[r2SCAN] Sc2WIr5B2 (space group P4/mbm): density of states at the Fermi level with spin-orbit coupling = 0.53 per eV per atom, cohesive energy with SOC = 6.69 eV atom⁻¹